First-principles data

Calculations on tetragonal ThAl4C4 (I4/m) with r2SCAN + SOC (remark: The undoped crystal's own electrons and holes change the coefficient by 10 μV/K or more up to 10¹⁹ per cm³ at 300 K, up to 10²⁰ at 600 K and up to 10²⁰ at 900 K, and the second set's often at heavier doping and lower temperature too. Those values, of which some even have their sign reversed, hang on the gap, and on giving electrons and holes the same relaxation time. r2SCAN usually makes a gap too narrow. HSE06 gives these bands a gap of 0.35 eV) yield an intrinsic σ/τ along the a axis at room temperature of 0.19 ×10¹⁸ per Ω m s, an intrinsic σ/τ along the a axis at 600 K of 1.9 ×10¹⁸ per Ω m s, an intrinsic σ/τ along the a axis at 900 K of 5.2 ×10¹⁸ per Ω m s, a σcc/τ at zero doping and T = 300 K of 0.23 ×10¹⁸ per Ω m s, a σcc/τ at zero doping and T = 600 K of 2.5 ×10¹⁸ per Ω m s and a σcc/τ at zero doping and T = 900 K of 7.4 ×10¹⁸ per Ω m s.

With r²SCAN, we obtain for Ti3TaN4 (Pm-3m) an αV/3 at 100 K of 3.3 ppm/K, an αV/3 at 200 K of 6.0 ppm/K, an αV/3 at room temperature of 7.5 ppm/K, an αV/3 at 400 K of 8.3 ppm/K, an αV/3 at 500 K of 8.7 ppm/K and an αV/3 at 700 K of 9.2 ppm/K.

With r2SCAN + SOC, we obtain for monoclinic BaAgAuGeSe4 (C2) (remark: The undoped crystal's own electrons and holes change the coefficient by 10 μV/K or more up to 10¹⁸ per cm³ at 600 K and up to 10¹⁹ at 900 K, and the second set's often at heavier doping and lower temperature too. Those values hang on the gap, and on giving electrons and holes the same relaxation time. r2SCAN usually makes a gap too narrow. HSE06 gives these bands a gap of 0.81 eV) an intrinsic σ/τ along the most conductive axis at room temperature of 0.00075 ×10¹⁸ per Ω m s, an intrinsic σ/τ along the most conductive axis at 600 K of 0.088 ×10¹⁸ per Ω m s, an intrinsic σ/τ along the most conductive axis at 900 K of 0.56 ×10¹⁸ per Ω m s, a second-largest principal value of intrinsic σ/τ at room temperature of 0.00064 ×10¹⁸ per Ω m s, a second-largest principal value of intrinsic σ/τ at 600 K of 0.071 ×10¹⁸ per Ω m s and a second-largest principal value of intrinsic σ/τ at 900 K of 0.42 ×10¹⁸ per Ω m s.

Calculations on rhombohedral Sr2MgPtO6 (R-3) with r²SCAN yield an rms atomic displacement of strontium per Cartesian direction at 0 K of 0.042 angstrom, an rms atomic displacement of magnesium per Cartesian direction at 0 K of 0.048 angstrom, an rms atomic displacement of platinum per Cartesian direction at 0 K of 0.026 angstrom and an rms atomic displacement of oxygen per Cartesian direction at 0 K of 0.061 angstrom.

Calculations on monoclinic TaW (Cm) with PBEsol + SOC yield a room-temperature resistivity of 7.2 μΩ-cm.

Calculations on hexagonal caesium nickel fluoride (for T = 300 K) with r2SCAN+U yield a median speed of the phonons responsible for heat conduction along the easiest heat-flow direction of 4.7 km/s and a median τ of heat-carrying phonons along the κ_max direction of 3.4 ps.

Calculations on tetragonal Ti2MnRh2CuGa2 (P-4m2) with r²SCAN yield a plasma frequency ωp of 3.2 eV, a square root of the mean-square Fermi velocity of 0.41 ×10⁶ m/s, a spin-summed Fermi-level DOS of 0.31 per eV per atom, a λe-ph of 0.20, a transport e-ph coupling strength (λtr) of 0.22 and a phonon energy ħω where cumulative λtr(ω) reaches λtr/2 of 17 meV.

With r²SCAN, we obtain for orthorhombic BaCaV2O7 (Pnma) an ε(0) of 12.7.

Calculations on holes in NaBaP (P-62m) with HSE06 + SOC yield a thermopower at 900 K for a doping level of 1e+18 cm⁻³ of 649 μV/K, a thermopower at 900 K for a doping level of 1e+19 cm⁻³ of 452 μV/K, a thermopower at 900 K for a doping level of 1e+20 cm⁻³ of 272 μV/K and a thermopower at 900 K for a doping level of 1e+21 cm⁻³ of 153 μV/K.

With r²SCAN, we obtain for baddeleyite (zirconium(IV) oxide) (for T = 600 K) a 50% quantile of the κL-weighted phonon frequency distribution of 104 cm^-1 and a 90% quantile of the κL-weighted phonon frequency distribution of 371 cm^-1.

With r²SCAN, we obtain for thortveitite (scandium pyrosilicate) an αV/3 at 200 K of 1.6 ppm/K, an αV/3 at room temperature of 2.7 ppm/K, an αV/3 at 400 K of 3.4 ppm/K, an αV/3 at 500 K of 3.9 ppm/K, an αV/3 at 700 K of 4.4 ppm/K and an αV/3 at 1000 K of 4.7 ppm/K. Measurements on it find a linear thermal expansion coefficient of 5.37 10⁻⁶/K (ceramic, 298 to 1723 K).

Calculations on FeCo (Fd-3m) with r²SCAN yield a vibrational contribution to the free energy at 50 K of 42 meV atom⁻¹, a vibrational contribution to the free energy at 100 K of 40 meV atom⁻¹, a vibrational contribution to the free energy at 200 K of 29 meV atom⁻¹, a vibrational contribution to the free energy at 298 K of 8 meV atom⁻¹, a vibrational contribution to the free energy at 600 K of -99 meV atom⁻¹ and a vibrational contribution to the free energy at 1000 K of -299 meV atom⁻¹.

With HSE06 + SOC, we obtain for hole transport in orthorhombic AgC6F5 ((pentafluorophenyl)silver(I)) (Cmcm) a thermopower at 600 K for a doping level of 1e+18 cm⁻³ of 624 μV/K, a thermopower at 600 K for a doping level of 1e+19 cm⁻³ of 426 μV/K, a thermopower at 600 K for a doping level of 1e+20 cm⁻³ of 233 μV/K and a thermopower at 600 K for a doping level of 1e+21 cm⁻³ of 62 μV/K.

Calculations on Sr14Sn3As12 (R3) with r2SCAN+rVV10 and r2SCAN yield a frequency of the strongest IR mode of 162 cm^-1, a highest infrared intensity among the vibrational modes of 816 km/mol, a total integrated IR intensity of 7961 km/mol and a frequency of the highest polar LO mode of 220 cm^-1.

With r²SCAN, we obtain for rhombohedral Bi2MgHfO6 (R3) a vibrational contribution to the free energy at 50 K of 55 meV atom⁻¹, a vibrational contribution to the free energy at 100 K of 53 meV atom⁻¹, a vibrational contribution to the free energy at 200 K of 40 meV atom⁻¹, a vibrational contribution to the free energy at 298 K of 19 meV atom⁻¹, a vibrational contribution to the free energy at 600 K of -83 meV atom⁻¹ and a vibrational contribution to the free energy at 1000 K of -275 meV atom⁻¹.

With r²SCAN, we obtain for CaGe (Cmcm) a plasma energy ħω_p along a of 3.0 eV, a b-axis plasma energy of 2.1 eV and a plasma frequency ωp along c of 3.6 eV.